DFT results

Task: estimate the vdW-DF3-opt1 result for Ba2Sr2Bi2O (space group I4/mmm) (remark: doubtful: the cell and its end members may not have kept one structure).
Answer: ΔE_mix vs. I4/mmm Ba4Bi2O and I4/mmm Sr4Bi2O 91.31 meV/atom

Task: estimate the PBEsol result for BaSr3Bi2O (space group Immm) (remark: doubtful: the cell and its end members may not have kept one structure).
Answer: ΔE_mix vs. I4/mmm Ba4Bi2O and I4/mmm Sr4Bi2O 50.06 meV/atom

Task: estimate the LDA result for Ba3SrBi2O (space group Immm) (remark: doubtful: it includes the strain energy of another functional's geometry).
Answer: ΔE_mix vs. I4/mmm Ba4Bi2O and I4/mmm Sr4Bi2O -15.72 meV/atom